- uncovered (110) face of tungsten, surface W atom (bonded to H and 10 W; level with the adsorbate-free surface's top heavy atom) beside intact adsorbed acetone, 0.88 nm⁻² coverage: RPBE ΔSCF on r2SCAN+rVV10 geometries (remark: its lab check passed, but had no case like this) EB(W 4f7/2) (EF = 0, calibrated to one experimental line) 31.17 eV, tungsten 4f7/2 core-electron binding energy shift (ΔCEBE) from the same level in the substrate -0.23 eV